DFT (r2SCAN) predicts that TmAlSi (Cmcm) has a shear elastic modulus of 72.0 GPa, a modulus of elasticity of 174 GPa, a transverse contraction ratio of 0.21, a theoretical density of 6.60 g/cm³, a bulk modulus of elasticity of 99.0 GPa and a universal elastic anisotropy index of 0.24.
DFT (r2SCAN) gives Sc2MnIr3 (P63/mmc) a Sc 3d projected DOS at the Fermi level (states/eV per Sc atom) of 0.54, a Mn 3d projected DOS at the Fermi level (states/eV per Mn atom) of 0.52 and an Ir 5d projected DOS at the Fermi level (states/eV per Ir atom) of 0.55.
r²SCAN+U gives NiSeO2 (P1) a m_e* of 4.30 mₑ.
hybrid DFT (HSE06) gives RuAsTe (P21/c) a calculated E_gap of 1.64 eV.
hybrid DFT (HSE06) predicts that RbCrUO6(NO3) (P2_1/c) has a calculated E_gap of 3.94 eV.
DFT (r2SCAN) predicts that RhPd2Al3 (P4/mmm) has a Rh 4d projected DOS at the Fermi level (states/eV per Rh atom) of 0.37, a Pd 4d projected DOS at the Fermi level (states/eV per Pd atom) of 0.20 and an Al 3p projected DOS at the Fermi level (states/eV per Al atom) of 0.25.
r²SCAN+rVV10 predicts that Ca2Cu (Pnma) has a Cu-site V_zz of 3.08 ×10²¹ V/m², an EFG asymmetry parameter η at the Cu site of 0.57, a magnitude of the Cu quadrupole coupling constant of 16.4 MHz and a Cu NQR frequency ν_NQR (highest line) of 8.63 MHz.
DFT (r2SCAN) predicts that Ti6Ga2C (Fm-3m) has a Bader volume averaged over Ti sites of 12.5 Å^3, a Bader volume averaged over Ga sites of 24.2 Å^3 and a Bader volume averaged over C sites of 13.2 Å^3.
r²SCAN+rVV10 predicts that C17H16INO2 (P2_1) has a volume per atom of 10.3 Å³ per atom.
DFT (r2SCAN) predicts that Sc8Ge3AsTe4 (R-3m) has an average QTAIM charge of Sc of 1.61 e, an average QTAIM charge of Ge of -1.94 e, an average QTAIM charge of As of -1.80 e and an average QTAIM charge of Te of -1.32 e.
r²SCAN+rVV10 predicts that C15H13NO7S (P-1) has a per-atom electron population of the occupied C(2p) states of 2.7, a mean energy of the filled carbon 2p states measured from the valence band edge of -4.61 eV, a per-atom electron population of the occupied H(1s) states of 0.7, a mean energy of the filled hydrogen 1s states measured from the valence band edge of -5.10 eV, a per-atom electron population of the occupied O(2p) states of 4.5 and a mean energy of the filled oxygen 2p states measured from the valence band edge of -3.77 eV.
DFT (r2SCAN) gives LaMg5Zn2 (Immm) a La 5d projected DOS at the Fermi level (states/eV per La atom) of 1.15, a La 4f projected DOS at the Fermi level (states/eV per La atom) of 0.098 and a Zn 3d projected DOS at the Fermi level (states/eV per Zn atom) of 0.005.